{"compound": "Hg2WO4", "space_group": "C2/c", "method": "DD-r²SCANH with spin-orbit coupling", "smallest vertical gap relative to the band gap Eg, both from DD-r2SCANH [eV]": 0.15}